First-principles data

## ZnAg2SiO4 in I-4
r²SCAN+rVV10 results
ΔH_f: -1.6 eV per atom

## TlAs4O6I in P6/mmm
r²SCAN+rVV10 results
ΔH_f: -1.2 eV per atom

## Cu2Sb-type AlMnGe in P4/nmm
r2SCAN meta-GGA results
ΔH_f: -0.2 eV per atom

## SnLuKO4 in P21/c
r²SCAN+rVV10 results
ΔH_f: -2.6 eV per atom